Calculated properties

- 4H-SiC, Si vacancy paired with a substitutional O impurity at the C site (V(Si)–O(C)), 4H polytype, charge +1, spin 3/2, on the hexagonal site of C and the quasi-cubic site of Si, about Cs symmetry, nucleus: C with 3 Si at 1.84 to 1.85 Å, with the most spin, mean of 3 alike: HSE06 (remark: a state with opposed spins is lower; not HSE06's ground state) A_iso(¹³C) 34.1 MHz, dipolar ¹³C hyperfine coupling constant T (A∥ = a_iso + 2T) 21.3 MHz, net spin within the atom's Voronoi cell 0.764 electrons, net s-electron spin within the atom's projector augmented-wave sphere 0.027 electrons, spin-up minus spin-down p occupation in the atom's PAW sphere 0.361 electrons